DFT results

According to r2SCAN ΔSCF, an O atom (neighbours Ga at 1.84 Å (which has 4 O), Ga at 1.88 Å (4 O), In at 2.25 Å (4 O)) in a-InGaZnO4 at a low density of 4.75 g/cm³ (no defects, quench #3) (remark: not checked against measurements; a learned potential made the glass) has an O 1s core-level binding energy shift relative to the O average in the defect-free film of 0.62 eV.